Crystal, System, Functional, Remark, Result
"threefold-coordinated Si (three Si neighbours) with added SH, close to the interface of Al2O3 on Si(001)", "at a depth of 0.9 Å in Si, measured from interface 1 between its upper (001) face and Al2O3", r2SCAN, "one site in one model; the site was built around H, so may be tight; a lower structure may be missing; the passivant also bonds to other atoms; not checked against measurements", "binding energy (positive if bound) relative to a free SH radical, charge 0 before and after 1.77 eV; energy released on binding a free SH radical, E_F at the VBM of Si 1.77 eV; E_b relative to an isolated SH radical (positive if bound), E_F at midgap of Si 1.77 eV; SH binding energy vs. the free radical, positive when bound, E_F at the Si CBM 1.39 eV"
Si dangling bond (backed by two O and one Si) with added SH near the interface of SiO2 on Si(001) (model 2), 0.9 Å from interface 1 on the amorphous SiO2 side, r2SCAN, "one site in one model; a nearby site is lower; a lower state of another sort isn't counted; the site was built around H, so may be tight; a lower structure may be missing; its depth differs with its charge; not checked against measurements", "binding energy (positive if bound) relative to a free SH radical, charge 0 before and after 3.51 eV"
a Ga dangling bond (backed by three N) with added SH near the interface of Si3N4 on the polar faces of GaN, "0.6 Å into the GaN from interface 1, the Ga face, (0001), of GaN against Si3N4", HSE06, "one site in one model; the site was built around H, so may be tight; a lower structure may be missing; not checked against measurements", "binding energy (positive if bound) relative to a free SH radical, charge 0 before and after 1.33 eV; binding energy of SH relative to the free radical (positive = bound), Fermi energy at the GaN gap centre 0.37 eV; E_b(SH) relative to the isolated SH radical, E_b > 0 if bound, E_F = E_C of GaN 1.23 eV"